Calculated properties

Boltzmann equation in PET-MAD, on a structure that the potential relaxed and DFT didn't gives beta-B2O3 [Cmc21] (temperature: 300, grain: 20) a mean phonon thermal conductivity κ_ph at room temperature from the Peierls-Boltzmann equation with a learned interatomic potential of 104.10 W m⁻¹ K⁻¹, a largest eigenvalue of the κ_l tensor at room temperature (MLIP + BTE) of 111.78 W m⁻¹ K⁻¹, a Boltzmann-transport lattice thermal conductivity κ_l along the poorest-conducting direction at room temperature from a machine-learned force field of 96.89 W m⁻¹ K⁻¹, a κ_L anisotropy (max/min) at room temperature from the phonon BTE with an ML potential of 1.15, a MLIP-BTE average κ_lat at room temperature with no isotope scattering of 106.80 W m⁻¹ K⁻¹ and a mean frequency-normalised phonon linewidth at room temperature from MLIP-based Boltzmann transport of 0.36 %. Experimentally, B2O3 (amorphous) has a thermal conductivity of 0.58 W/(m K) (300 K).
r2SCAN predicts that the (1 0 3) face of Ti5Sr5O13 [P-1, no. 2] has a vacuum work function of 2.43 eV.
a learned potential, quasi-harmonic to first order, on a structure that the potential relaxed and DFT didn't predicts that calcium nickel nitride [P4_2/mmc, no. 131] has a thermal expansion coefficient along the c axis at room temperature from a machine-learned potential of 14.1 ×10⁻⁶ K⁻¹.
r2SCAN gives AlCd2AgS4 [I-42m, no. 121] a shear modulus G of 19 GPa and a Young's modulus E of 52 GPa.
r2SCAN gives Mo2Si [I4/mcm] a lowest principal value of ρ_e-ph at room temperature from r2SCAN with any correction for spin-orbit interaction of 21.99 μΩ-cm.
r2SCAN's bands fitted to HSE06's (with spin-orbit coupling) gives WLa6O12 [R-3, no. 148] a band gap used in the calculation (HSE06 with spin-orbit coupling) of 4.63 eV.
PBEsol gives Ag3MgY2 [P-3m1, no. 164] a ρ_el-ph (T = 300 K, lowest-resistivity direction) of 58.89 μΩ-cm, an electrical resistivity anisotropy ratio (max/min) of 1.23, a Ziman resistivity ρ_e-ph at T = 77 K of 15.30 μΩ-cm, a phonon-limited TCR at room temperature of 0.341 % per K, a Drude relaxation time at room temperature of 6.3 fs and a PBEsol plasma energy of 3.39 eV.
r2SCAN predicts that RuNb4Ta4 [I4/mmm, no. 139] has a r2SCAN resistivity of a square wire of width 8 nm at room temperature of 21.9 μΩ-cm.
r2SCAN predicts that CdTeI [C2/m, no. 12] has a calculated VBM–CBM gap of 1.43 eV.
HSE06 gives chalcopyrite SnMgAs2 a calculated direct gap E_g^dir of 1.16 eV.
r2SCAN+U gives VNb4SrO12 [P1, no. 1] a thermal-conductivity-weighted median phonon mean free path Λ_50 at room temperature (Boltzmann transport, r2SCAN with Hubbard U) of 25.7 nm and a Γ_4ph/Γ_total of heat-carrying phonons at room temperature (r2SCAN+U, BTE) of 5.9 %.
derived from Berry phases for the Born charges (r2SCAN+U) gives orthorhombic vanadyl sulfate a largest principal Born effective charge of V of 5.68 e.
PBEsol, with independent particles predicts that Ti8C4N3 [C2/m, no. 12] (gap: HSE06, wavelength: 365, period: 100, width: 30, height: 150) has a Re(ñ) of the film at 365 nm of 3.04 and a k_film(365 nm) of 2.29.
r2SCAN predicts that TmIr3Ge7 [R-3c] has a width of the spectral range with hyperbolic behavior of 0.00 eV, a chroma of 1, a L* of 76, a red–green coordinate a* of 1, a b* of 0.0 and a solar absorption efficiency of a flat surface of 49 %.
r2SCAN gives Cd2Ge2As3P [C2, no. 5] a calculated density of 5.30 g/cm^3, an E_hull (compound itself excluded from the hull) of 2 meV per atom and a crystal binding energy relative to isolated atoms of 2.89 eV/atom.
Boltzmann equation in the hybrid HSE06 gives Sc2SiTe [R-3m, no. 166] (remark: without scattering by electrons; metallic, and in good metals electrons carry most of the heat; the lattice part leaves out scattering by electrons, so may be too high) a Wiedemann–Franz estimate of the electron thermal conductivity in r2SCAN at room temperature of 34.00 W m⁻¹ K⁻¹, a κ_L anisotropy (max/min) at room temperature from the HSE06 phonon BTE of 1.01, a lowest principal lattice thermal conductivity (LTC) at room temperature from an HSE06 phonon BTE calculation of 8.17 W m⁻¹ K⁻¹, a direction-averaged lattice thermal conductivity κ_lat at room temperature from the HSE06 phonon BTE of 8.25 W m⁻¹ K⁻¹ and an average lattice thermal conductivity at room temperature for a grain size of 20 nm (HSE06) of 3.44 W m⁻¹ K⁻¹.
r2SCAN predicts that NiLa3Si3 [Imm2, no. 44] has a formation enthalpy of -0.77 eV/atom.
HSE06 predicts that Sc4Ga4O11 [P1] has a calculated direct gap E_g^dir of 2.89 eV and a bandgap calculated with spin–orbit coupling (SOC) of 2.71 eV.
r2SCAN gives BaPd5P3 [Cmcm] a net magnetization of 0.00 μB per atom.
r2SCAN gives Ru2Sc3Li [P-3m1, no. 164] (spin-orbit: if heavy) an ω_log (r2SCAN, with any SOC correction) of 17.3 meV and a r2SCAN λ⟨ω²⟩ with spin-orbit correction where applied of 135 meV².
Boltzmann equation in r2SCAN predicts that GdTb(PO4)2 [I-4m2] (remark: without scattering by spins) has a κ_ph anisotropy ratio (max/min, 300 K, r2SCAN-BTE) of 1.31, a smallest principal value of the lattice thermal conductivity tensor at room temperature from the Boltzmann transport equation with r²SCAN of 13.17 W m⁻¹ K⁻¹, a κ_l,avg (300 K, phonon BTE, r2SCAN) of 14.54 W m⁻¹ K⁻¹ and a direction-averaged κ_L (r2SCAN, 300 K, 20 nm grains) of 4.41 W m⁻¹ K⁻¹.
HSE06 gives Cr3AlMg2S8 [R-3m, no. 166] a calculated direct gap E_g^dir of 3.14 eV.
r2SCAN gives the (0001) face of Ta5Si3N [P6_3/mcm, no. 193] a vacuum work function of 3.67 eV.
r2SCAN gives the (101) surface of SrCd3O4 [Imm2] a surface formation energy of 0.69 J/m^2.
r2SCAN+rVV10 predicts that Ge4SiSe6 [Cc] has a calculated density of 4.52 g/cm^3, an E_hull (compound itself excluded from the hull) of 129 meV per atom and a crystal binding energy relative to isolated atoms of 3.57 eV/atom.
r2SCAN, Reuss's bound at 300 K gives SnTi4Si3 [P2_1/m, no. 11] a bulk modulus in the Reuss approximation at room temperature from the r2SCAN meta-GGA of 128.8 GPa.
r2SCAN gives Al4Ba [I4/mmm, no. 139] a calculated density of 3.45 g/cm^3, an E_hull (compound itself excluded from the hull) of -106 meV per atom, a crystal binding energy relative to isolated atoms of 3.56 eV/atom and a N(E_F) of 0.23 per eV per atom. Measurements on it find a density of 3.54 g/cm³ (X-ray density).
r2SCAN gives the (103) surface of Ni3RhAl4 [P4/mmm] (no spin) a vacuum work function of 4.69 eV.
r2SCAN+rVV10 predicts that LiBaSb [P63/mmc] has a formation enthalpy of -1.15 eV/atom.
r2SCAN+U predicts that NiGeTeO6 [P312, no. 149] has a site magnetic moment (max.) of 1.76 μ_B, a saturation magnetization of 0.00 T and an energy gain of the FM state over the most stable alternative spin configuration of -6 meV per magnetic atom.
strained cells' stresses (r2SCAN) gives thallium gallium telluride [I4/mcm, no. 140] a P-wave modulus (AMSET input) of 44 GPa.
Meep, on r2SCAN predicts that antiperovskite InTm3N has an ER of the wire-grid polarizer (WGP) at 365 nm of 24.8 dB and a 365 nm transmittance as a wire-grid polarizer of 66 %.